Within transition-state theory on rev-vdW-DF2//r2SCAN+rVV10 (no better than guessing on published processes), the initial uptake of methoxo(methyl)bis(methylcyclopentadienyl)hafnium with no inhibitor on TiN(111), with a full layer of O in the places of the next N, and H on one O in three versus amorphous SiO2 with 4.1 OH per nm² (precursor at 10 Pa) (remark: this method missed its lab check on sticking probabilities; first steps on ideal surfaces, not a film's selectivity; one patch of a glass that a learned potential made; the reference surface relaxed to a lower form; the slab has a lower form; this approach missed its lab check on selectivity; uptake on oxidised TiN may be too low) is found to have a log₁₀ of the uptake selectivity ratio, oxidized TiN over SiO2, at 150 °C of -5.8, a log₁₀ of the uptake selectivity ratio, oxidized TiN over SiO2, at 250 °C of -5.3 and a log₁₀ of the uptake selectivity ratio, oxidized TiN over SiO2, at 350 °C of -4.5.